Simulation summary

Tetrakis(dimethylamido)hafnium adsorbed on a full inhibitor layer of butyltrihydroxysilane (bound by Si(nBu)(OH)3 → SiC4H11O3* + ½ H2; 5.4 per nm²) on bare copper(111) (supercell area of 1.48 nm²) was studied in r²SCAN+rVV10 (remark: the reference layer relaxed to a lower form), where its d_min(Hf_molecule–H_inhibitor) equals 3.00 Å, its height of the precursor Hf atom above the topmost heavy atom of the undisturbed layer equals 3.8 Å and its net Bader charge of the adsorbed molecule equals 0.02 e.